Calculated properties

| formula | symmetry | case | theory | remark | solute–vacancy binding energy (positive = attractive) [eV] |
|---|---|---|---|---|---|
| IrAl | Pm-3m, No. 221 | vacancy-assisted Co migration, occupying the Ir lattice site, associated with a missing Ir atom | optB86b-vdW on r²SCAN geometries | not checked against measurements; may not be converged with the cell's size | -0.13 |